Calculated properties

Within optB86b-vdW, chromium tetraboride (CrB4) (Immm, No. 71) (under biaxial strain of +3% in the (010) plane, other dimensions fixed) is found to have a density of states within about 0.2 eV of the Fermi level of 0.123 states/eV per atom.